Computed values

Within DFT-PBEsol, the Pb$_{Zn}$ defect in ZnTe (space group P6$_4$22) (1 of 12 replaced) (remark: doubtful) is found to have a substitution energy of 0.7 eV.
Within DFT-PBEsol, the (100) surface of CaHOF (space group Pmn21) (7.0 Å film) is found to have a calculated direct gap E$_g$,dir of 4.389 eV.
A (100) slab of Pb$_5$CdS$_6$ (space group C2/m) (thickness t = 10.1 Å) was studied in DFT-HSE06, where its average nearest-neighbor distance equals 2.653 Å, its film thickness measured between the outermost atomic centers equals 10.43 Å and its min. internuclear distance equals 2.480 Å.
Within DFT-HSE06, the Cd$_{Cu}$ defect (next to 6 Hf and 3 Zn) in HfCuZn (space group P31m) (1 of 9 replaced) is found to have a N(E) within ~0.4 eV of E$_F$ of 0.445 states/eV per atom.